DFT results

With r²SCAN, we obtain for Ba2Mg3Zn4 (Cmce, no. 64) a CIELAB lightness of 83, a colour parameter a* of 3, a colour coordinate b* of 4 and a CIELAB chroma C* of 5.
With r²SCAN, we obtain for VMoNi4 (C2/m, no. 12) an average partial charge on vanadium by Bader partitioning of 1.05 e, an average partial charge on molybdenum by Bader partitioning of 0.52 e and an average partial charge on nickel by Bader partitioning of -0.39 e.
Calculations on Cu2S2O7 (C2/c, no. 15) with r²SCAN yield an Eg (r2SCAN, no SOC) of 2.23 eV.
Calculations on V2Co9Al (P4/mmm) with r²SCAN yield a K0 of 197 GPa.